First-principles data

formula & system & functional & remark & N$_{s}$↑ − N$_{s}$↓ in the atom's PAW sphere [electrons] & l = 1 projected spin population in the atom's PAW augmentation sphere [electrons] \\
\hline
low-density amorphous InGaZnO$_{4}$ (4.75 g/cm³) & O atom (neighbours Zn at 1.99 Å (which has 4 O), Zn at 2.12 Å (4 O), In at 2.13 Å (3 O), In at 2.19 Å (5 O); 2.62 Å from the defect) at an O vacancy (charge +1; the missing O was bonded to 3 In and 1 Ga; nearest metals In at 2.3 Å, Ga at 2.3 Å, In at 2.4 Å, In at 2.5 Å and In at 3.6 Å) & HSE06 on r2SCAN geometries & a learned potential made the glass; this form is never the stable one in HSE06 & 0.005 & 0.050 \\
amorphous In-Ga-Zn oxide (In:Ga:Zn = 2:1:1) & O atom (neighbours Ga at 1.88 Å (which has 3 O), In at 2.15 Å (6 O), In at 2.16 Å (5 O); 2.87 Å from the defect) at an O vacancy (charge +1; the missing O was bonded to 1 In and 2 Ga; nearest metals Ga at 1.8 Å, In at 2.0 Å, Ga at 2.2 Å, Zn at 3.4 Å and In at 3.6 Å) & HSE06 on r2SCAN geometries & a learned potential made the glass; this form is never the stable one in HSE06 & 0.006 & 0.037 \\